DFT results

Formula & Space group & System & Method & Remark & Result \\
\hline
Sb2S3 & P21/c & sheet, 1 layer & LDA & - & ionisation energy 5.7 eV \\
MgAgZn2 & I-4m2 & (100) surface, 4.1 Å film & HSE06 & doubtful & WF 3.7 eV \\
tetragonal Al$_{5}$MoTi$_{2}$ & P4/mmm & titanium-site hafnium (Hf$_{Ti}$) (site 2 of 2), 1/8 substitution & GAM & - & energy of substitution 0.3 eV \\
tetragonal RuMnLaP$_{2}$ & I$\bar{4}$m2 & (100) surface, 8.0 Å thick layer & r2SCAN & - & mean density of states in a window of roughly ±0.2 eV centred on E$_{F}$ 0.528 states/eV per atom; spin polarization ratio near the Fermi energy -32.45 %; maximum spin magnetic moment on a single atom 3.111 μB \\
triclinic PtNiPd$_{4}$ & P1 & - & r2SCAN & - & mean density of states in a window of roughly ±0.4 eV centred on E$_{F}$ 1.072 states/eV per atom; spin polarization ratio near the Fermi energy -34.53 %; maximum spin magnetic moment on a single atom 1.255 μB \\
tetragonal HfY$_{4}$N$_{5}$ & I4/m & - & r2SCAN+SOC & doubtful: it includes the strain energy of another functional's geometry & formation energy -2.0 eV/atom \\
tetragonal GaCdZn$_{2}$Rh$_{8}$Sc$_{4}$ & I4/mmm & - & PBEsol & - & formation energy -0.8 eV/atom \\
tetragonal TaCu$_{2}$LiSe$_{4}$ & P$\bar{4}$2m & - & PBEsol & - & ε$_{∞}$ (isotropic average) 5.724; mean long-wavelength refractive index 2.393 \\